The recoil ejection of H2O from the surface of hydroxylated monoclinic HfO2(001), with 7.6 bridging OH per nm², then modified (added HCl: 5.7 per nm²) (kick along the outward normal to the group H2O as a whole, which has 1 O-Hf bond to the surface and whose O lies 1.14 Å below the highest atom, 1.06 nm² cell at 0 K) was studied in r2SCAN, where its O–Hf internuclear separation for the bond holding it to the surface before the recoil is applied equals 2.26 Å, its ⟨d(O-H)⟩ within the group before the kick equals 0.98 Å, its initial net Bader charge of the group equals 0.00 e, its net atomic charge from Bader analysis of the O atom about to be kicked equals -1.33 e and its average net atomic charge (Bader) per Hf atom bonded to it before the recoil is applied equals 2.63 e.